Mg<sub>2</sub>TiSn<sub>3</sub>O<sub>10</sub> [Cm] (+0.75% biaxial strain in the (001) plane) was studied in DFT-LDA, where its calculated direct gap E<sub>g</sub>,dir equals 2.732 eV.
Co<sub>7</sub>Hg<sub>5</sub>C<sub>3</sub> [Pmma] was studied in DFT (PBE), where its magnetic moment per atom equals 0.19 μ_B/atom.
Within DFT (PBE), a freestanding sheet of CoCl<sub>2</sub> is found to have a calculated E<sub>g</sub> of 0.38 eV.
Within DFT (PBE), MgHg<sub>3</sub>S<sub>3</sub>Se [Pm] (-1% biaxial strain in the (001) plane) is found to have a maximum first-shell bond length around mercury of 2.671 angstrom and a strain perpendicular to the (001) plane of 1.087 %.